Calculated properties

rock-salt PbTe in Fm-3m
functional: RPBE
remark: doubtful: it includes the strain energy of another functional's geometry
formation enthalpy: -0.42 eV per atom
observed: formation enthalpy -16.5 kcal/mol (NaCl type, 298 K)

YGaSc2Al2N6 in C2
functional: PBE
formation enthalpy: -1.19 eV per atom

PbSn2SSe2 in P3m1
functional: MACE-MPA-0 (machine-learned potential)
formation enthalpy: -0.47 eV per atom

Zr6FeTe2 in P-62m
functional: r2SCAN
formation enthalpy: -0.55 eV per atom

PdTeSe in P213
functional: PBEsol
formation enthalpy: -0.32 eV per atom

RuIr in P-6m2
functional: PBEsol
formation enthalpy: -0.03 eV per atom

TaNI in P3m1, sheet, 1 layer
functional: PBE+D3(BJ)
formation enthalpy: -0.34 eV per atom

HfSn2SSe5 in Cm, free-standing 2D crystal, 1 layer
functional: PBE+D3(BJ)
formation enthalpy: -0.59 eV per atom

Co2NiCu2 in Immm
functional: MACE-MPA-0 (machine-learned potential)
formation enthalpy: 0.09 eV per atom

CsLaSi4 in C2221
functional: LDA
formation enthalpy: -0.15 eV per atom

TiMoCS in P-6m2
functional: PBE
formation enthalpy: -0.79 eV per atom

ordered Hf0.75Zr0.25N in Imm2
functional: MACE-MPA-0 (machine-learned potential)
formation enthalpy: -1.76 eV per atom

MnP-type chromium phosphide in Pnma
functional: r2SCAN
formation enthalpy: -0.43 eV per atom
observed: formation enthalpy -106.7 kJ/mol (298 K, relative to red phosphorus)

TiSiC2 in P3m1
functional: PBE
formation enthalpy: -0.16 eV per atom

HfZrNbN3 in Imm2
functional: PBE
formation enthalpy: -1.47 eV per atom

In3P2As in Imm2
functional: revTPSS
remark: doubtful: it includes the strain energy of another functional's geometry
formation enthalpy: -0.16 eV per atom

Mn2ZnAl in P4/mmm
functional: PBEsol
formation enthalpy: -0.07 eV per atom

WGeSi in I4mm
functional: PBEsol
formation enthalpy: -0.22 eV per atom

Zr2NiPtGe2 in P-4m2
functional: r2SCAN
formation enthalpy: -0.97 eV per atom

EuAl4 in I4/mmm
functional: PBE
formation enthalpy: -0.30 eV per atom

In6Se5S in Cm
functional: PBE+D3(BJ)
formation enthalpy: -0.49 eV per atom

PdTa2S2Se4 in C2/m
functional: PET-MAD-S 1.6 (machine-learned potential)
remark: doubtful: it includes the strain energy of another functional's geometry
formation enthalpy: -0.84 eV per atom

YInTe2Cl2 in Pc
functional: PET-OMat-S+D3(BJ) (machine-learned potential)
formation enthalpy: -1.36 eV per atom

ordered Sn0.25Ge0.25Si0.5O2 in C2
functional: SevenNet-l3i5 (machine-learned potential)
formation enthalpy: -2.11 eV per atom